First-principles data

## Sb2Te2Se [R3m, #160], temperature: 300
a constant relaxation time in r²SCAN with spin-orbit coupling results
undoped Seebeck coefficient at room temperature: 32 μV K⁻¹

## CuCdO2 (copper cadmium oxide) [Pmma, #51]
r2SCAN meta-GGA results
maximum local magnetic moment: 0.50 Bohr magnetons
magnetic polarization J: 0.00 T
energy by which FM order is favored over the best competing order: -94 meV per magnetic atom